Computed values

According to r²SCAN, Lu2S3 (R-3m) has an onset of strong absorption (10 per μm) of 3.292 eV, a reflectance at 589 nm of 19.92 %, a refractive index at 589 nm of 2.612, an extinction coefficient at 589 nm of 0.000, a refractive index at 193 nm of 2.207 and an extinction coefficient at 193 nm of 1.500.

At the r²SCAN level, PbGe2Si5 (Pmm2) shows an onset of strong absorption (10 per μm) of 1.811 eV, a reflectance at 589 nm of 43.18 %, a refractive index at 193 nm of 0.886 and an extinction coefficient at 193 nm of 2.654.

At the PBEsol level, akimotoite (MgSiO3) (R-3) (+1.5% equibiaxial strain in (11-20)) shows an onset of strong absorption (10 per μm) of 6.682 eV, a reflectance at 589 nm of 8.338 %, a refractive index at 589 nm of 1.812, an extinction coefficient at 589 nm of 0.000, a refractive index at 193 nm of 2.103 and an extinction coefficient at 193 nm of 0.130. In experiments on unstrained MgSiO3 (clinoenstatite, P21/c), the refractive index is 1.654 (at 589 nm).

According to HSE06, cinnabar HgTe (uniaxial strain ∥ [0001]: -2.4%) has an onset of strong absorption (10 per μm) of 2.357 eV, a reflectance at 589 nm of 35.95 %, a refractive index at 589 nm of 3.987, an extinction coefficient at 589 nm of 0.167, a refractive index at 193 nm of 1.075 and an extinction coefficient at 193 nm of 1.696. Experiment gives unstrained HgTe (F-43m) a refractive index of 3.7.

At the mTASK level, CsPbI3 (Cmcm) (+1.6% equibiaxial strain in (001)) shows an onset of strong absorption (10 per μm) of 3.957 eV, a reflectance at 589 nm of 10.69 %, a refractive index at 589 nm of 1.972, an extinction coefficient at 589 nm of 0.000, a refractive index at 193 nm of 0.944 and an extinction coefficient at 193 nm of 1.479. When unstrained CsPbI3 (phase not stated) is measured, the refractive index is 2.46 (at 435 nm).

According to SCAN+rVV10, CuCNSe (P63mc) (fixed CuCNS cell) has an onset of strong absorption (10 per μm) of 3.249 eV, a reflectance at 589 nm of 19.48 %, a refractive index at 589 nm of 2.580, an extinction coefficient at 589 nm of 0.002, a refractive index at 193 nm of 1.459 and an extinction coefficient at 193 nm of 0.961.

At the r²SCAN level, CaTiP2O8 (C2/m) (+2.4% equibiaxial strain in (100)) shows an onset of strong absorption (10 per μm) of 3.435 eV, a reflectance at 589 nm of 10.74 %, a refractive index at 589 nm of 1.975, an extinction coefficient at 589 nm of 0.000, a refractive index at 193 nm of 1.674 and an extinction coefficient at 193 nm of 0.385.

According to EV93, Mg2AgO6I (R3) has an onset of strong absorption (10 per μm) of 3.991 eV, a reflectance at 589 nm of 12.53 %, a refractive index at 589 nm of 2.083, an extinction coefficient at 589 nm of 0.143, a refractive index at 193 nm of 2.035 and an extinction coefficient at 193 nm of 0.383.

According to HSE03, SbOBr (P4/nmm) has an onset of strong absorption (10 per μm) of 3.807 eV, a reflectance at 589 nm of 21.28 %, a refractive index at 589 nm of 2.713, an extinction coefficient at 589 nm of 0.000, a refractive index at 193 nm of 2.044 and an extinction coefficient at 193 nm of 2.565.

According to SCAN0, YBiCu2Te4 (P2/m) has an onset of strong absorption (10 per μm) of 3.004 eV, a reflectance at 589 nm of 31.75 %, a refractive index at 589 nm of 3.581, an extinction coefficient at 589 nm of 0.000, a refractive index at 193 nm of 1.590 and an extinction coefficient at 193 nm of 2.128.

At the r²SCAN level, PbAl2HfO6 (Amm2) shows an onset of strong absorption (10 per μm) of 4.874 eV, a reflectance at 589 nm of 13.63 %, a refractive index at 589 nm of 2.170, an extinction coefficient at 589 nm of 0.000, a refractive index at 193 nm of 2.391 and an extinction coefficient at 193 nm of 0.966.

According to DSH, Na3SF (Pm-3m) has an onset of strong absorption (10 per μm) of 5.426 eV, a reflectance at 589 nm of 6.984 %, a refractive index at 589 nm of 1.718, an extinction coefficient at 589 nm of 0.000, a refractive index at 193 nm of 2.198 and an extinction coefficient at 193 nm of 0.378.

According to r²SCAN, MgY2HfO6 (R3) has an onset of strong absorption (10 per μm) of 5.728 eV, a reflectance at 589 nm of 11.20 %, a refractive index at 589 nm of 2.006, an extinction coefficient at 589 nm of 0.000, a refractive index at 193 nm of 2.894 and an extinction coefficient at 193 nm of 0.570.

At the B3PW91 level, MgAl2SnO6 (P-3m1) shows an onset of strong absorption (10 per μm) of 6.465 eV, a reflectance at 589 nm of 7.285 %, a refractive index at 589 nm of 1.738, an extinction coefficient at 589 nm of 0.047, a refractive index at 193 nm of 1.944 and an extinction coefficient at 193 nm of 0.145.

According to SCAN0, SrGe3Te4 (Pm) has an onset of strong absorption (10 per μm) of 1.980 eV, a reflectance at 589 nm of 44.84 %, a refractive index at 589 nm of 4.890, an extinction coefficient at 589 nm of 0.876, a refractive index at 193 nm of 1.421 and an extinction coefficient at 193 nm of 2.285.

At the HSE06 level, Ga2Al2NAs3 (P-4m2) (+2.25% equibiaxial strain in (001)) shows an onset of strong absorption (10 per μm) of 2.106 eV, a reflectance at 589 nm of 32.13 %, a refractive index at 589 nm of 3.551, an extinction coefficient at 589 nm of 0.466, a refractive index at 193 nm of 1.887 and an extinction coefficient at 193 nm of 2.855.

According to r²SCAN, tetragonal InTe ([001] axis strained by +2.4%, remaining dimensions unchanged) has an onset of strong absorption (10 per μm) of 1.875 eV, a reflectance at 589 nm of 41.13 %, a refractive index at 589 nm of 4.468, an extinction coefficient at 589 nm of 0.679, a refractive index at 193 nm of 1.037 and an extinction coefficient at 193 nm of 2.129.

At the r²SCAN level, RbBaP (F-43m) (on the lattice of KBaP) shows an onset of strong absorption (10 per μm) of 2.154 eV, a reflectance at 589 nm of 27.62 %, a refractive index at 589 nm of 3.155, an extinction coefficient at 589 nm of 0.412, a refractive index at 193 nm of 1.644 and an extinction coefficient at 193 nm of 1.159.

According to evGW0@r²SCAN, orthorhombic perovskite CdTiO3 (Pnma) has an onset of strong absorption (10 per μm) of 4.200 eV, a reflectance at 589 nm of 17.11 %, a refractive index at 589 nm of 2.411, an extinction coefficient at 589 nm of 0.000, a refractive index at 193 nm of 1.650 and an extinction coefficient at 193 nm of 1.327.

At the DD-RSH-CAM level, Li3TaO4 (I-43m) shows an onset of strong absorption (10 per μm) of 8.066 eV, a reflectance at 589 nm of 8.525 %, a refractive index at 589 nm of 1.825, an extinction coefficient at 589 nm of 0.000, a refractive index at 193 nm of 2.082 and an extinction coefficient at 193 nm of 0.000.

At the DD-RSH-CAM level, SrBi2HfO6 (R3) shows an onset of strong absorption (10 per μm) of 5.101 eV, a reflectance at 589 nm of 13.58 %, a refractive index at 589 nm of 2.167, an extinction coefficient at 589 nm of 0.000, a refractive index at 193 nm of 2.718 and an extinction coefficient at 193 nm of 0.781.

According to HLE17, 2H-WTe2 (P63/mmc) has an onset of strong absorption (10 per μm) of 1.268 eV, a reflectance at 589 nm of 44.40 %, a refractive index at 589 nm of 4.347, an extinction coefficient at 589 nm of 1.638, a refractive index at 193 nm of 1.468 and an extinction coefficient at 193 nm of 1.739.

At the PBEsol level, PbBi2S4 (Cmcm) shows an onset of strong absorption (10 per μm) of 1.558 eV, a reflectance at 589 nm of 52.36 %, a refractive index at 589 nm of 5.609, a refractive index at 193 nm of 1.036 and an extinction coefficient at 193 nm of 1.656.

According to MGGAC, Pb3SeTe2 (I4/mmm) has an onset of strong absorption (10 per μm) of 1.768 eV, a reflectance at 589 nm of 50.87 %, a refractive index at 589 nm of 5.642, an extinction coefficient at 589 nm of 1.350, a refractive index at 193 nm of 1.365 and an extinction coefficient at 193 nm of 1.389.